Simulation summary

amorphous InGaZnO4 with a low mass density of 5.24 g cm⁻³, O atom (bonded to 1 In, 1 Ga and 2 Zn; 3.87 Å from the defect) at interstitial H (charge +1; as a hydroxyl; nearest metals Zn at 2.7 Å, Zn at 2.7 Å, Zn at 2.7 Å, Zn at 3.5 Å and In at 3.8 Å)
functional: DFT (r2SCAN)
remark: such values missed their lab check; a learned potential made the glass; the sign means little, as η is near 1
¹⁷O quadrupolar coupling constant C_Q: -3.01 MHz
quadrupolar asymmetry parameter ηQ: 0.95